DFT results

[DFT-r2SCAN] TiY2BaN4 (space group Cmcm): mean atomic volume = 16 Å3/atom
[DFT-r2SCAN] nickel cobalt sulphide (space group P4_122): mean atomic volume = 15 Å3/atom
[DFT-r2SCAN] AlCrHf (space group Imma): mean atomic volume = 17 Å3/atom
[DFT-r2SCAN] ScBaHS2 (space group P4/mmm): mean atomic volume = 21 Å3/atom
[DFT-r2SCAN] Ag5La (space group P6/mmm): mean atomic volume = 21 Å3/atom
[r²SCAN+rVV10] Ga2BaTe4 (space group P4/nbm): mean atomic volume = 35 Å3/atom
[DFT-r2SCAN] AlGaZr2Mg2 (space group P-6m2): mean atomic volume = 19 Å3/atom
[DFT-r2SCAN] AcSrK2O4 (space group P2/m): mean atomic volume = 19 Å3/atom
[r²SCAN+U+rVV10] Zn2CuCl6 (space group C2/c): mean atomic volume = 23 Å3/atom
[DFT-r2SCAN] Zn8Rh4Sc (space group I4/mmm): mean atomic volume = 15 Å3/atom
[r²SCAN+rVV10] cadmium tetraiodomercurate(II) (space group P-4m2): mean atomic volume = 40 Å3/atom
[r²SCAN+rVV10] Dy7C2OI12 (space group P-1): mean atomic volume = 34 Å3/atom
[r²SCAN+rVV10] BiBa4Te3 (space group Pm-3m): mean atomic volume = 44 Å3/atom
[DFT-r2SCAN] RhNiSc2 (space group Fm-3m): mean atomic volume = 16 Å3/atom
[DFT-r2SCAN] RhNi3Si2 (space group Pmc2_1): mean atomic volume = 11 Å3/atom
[DFT-r2SCAN] Cu2Si (space group C2/c): mean atomic volume = 12 Å3/atom
[r²SCAN+U+rVV10] HgMn5Cl12 (space group C2/m): mean atomic volume = 23 Å3/atom
[r²SCAN+rVV10] Cs2AgAlAs2 (space group Ibam): mean atomic volume = 29 Å3/atom
[r²SCAN+rVV10] InPbAgCl6 (space group P-31c): mean atomic volume = 27 Å3/atom
[r²SCAN+rVV10] Sr2BaTe3 (space group Immm): mean atomic volume = 39 Å3/atom
[r²SCAN+rVV10] La2CaAs2 (space group P4/mbm): mean atomic volume = 28 Å3/atom
[r²SCAN+rVV10] C12H12CoN10O2 (space group Aea2): mean atomic volume = 10 Å3/atom
[DFT-r2SCAN] GaMn6ScGe5 (space group P-6m2): mean atomic volume = 14 Å3/atom
[DFT-r2SCAN] Pd4NiSr2Sb3 (space group P-4m2): mean atomic volume = 22 Å3/atom